With DFT (r2SCAN), we obtain for Ni<sub>Ga</sub> in zinc-blende GaAs (space group F-43m, cubic) (charge state -1, 2 unpaired electrons) an off-centre shift of nickel relative to the lattice site of 0.09 Å.